Simulation summary

[GGA-PBEsol] Ga₃NiIr₂Ti₃ (P6̄2m): C33 = 270.8 GPa, C44 = 101.5 GPa, νH = 0.289, longitudinal sound velocity vl (polycrystalline) = 5.533 km s⁻¹, S-wave velocity of the polycrystalline material = 3.012 km s⁻¹, elastic-constant Debye temperature TD = 412.1 K
[GGA-PBEsol] Nb₂Ta₂CN₃ (P3̄m1): C33 = 491.8 GPa, C44 = 171.4 GPa, νH = 0.302
[GGA-PBEsol] CdRb₂Cl₂Br₂ (I4/mmm): C33 = 34.34 GPa, C44 = 4.19 GPa, νH = 0.326, longitudinal sound velocity vl (polycrystalline) = 2.828 km s⁻¹, S-wave velocity of the polycrystalline material = 1.436 km s⁻¹, elastic-constant Debye temperature TD = 150.2 K
[GGA-PBEsol] Pt3Al2 (P63/mmc): C33 = 281.1 GPa, C44 = 53.85 GPa, νH = 0.293, longitudinal sound velocity vl (polycrystalline) = 4.748 km s⁻¹, S-wave velocity of the polycrystalline material = 2.568 km s⁻¹, elastic-constant Debye temperature TD = 336.7 K
[HSEsol] InY₃O (P6₃/mmc): C33 = 158.7 GPa, C44 = 48.00 GPa, νH = 0.227
[GGA-PBEsol] Ag₂CaGeSi (I4mm): C33 = 149.7 GPa, C44 = 42.01 GPa, νH = 0.301, longitudinal sound velocity vl (polycrystalline) = 4.671 km s⁻¹, S-wave velocity of the polycrystalline material = 2.493 km s⁻¹, elastic-constant Debye temperature TD = 309.9 K
[GGA-PBEsol] TaNi (P4/nmm): C33 = 343.4 GPa, C44 = 110.6 GPa, νH = 0.332, longitudinal sound velocity vl (polycrystalline) = 4.953 km s⁻¹, S-wave velocity of the polycrystalline material = 2.484 km s⁻¹, elastic-constant Debye temperature TD = 343.6 K
[r²SCAN] SnMgK₂S₄ (I4̄2m): C33 = 95.63 GPa, C44 = 12.75 GPa, νH = 0.245, longitudinal sound velocity vl (polycrystalline) = 4.170 km s⁻¹, S-wave velocity of the polycrystalline material = 2.423 km s⁻¹, elastic-constant Debye temperature TD = 273.5 K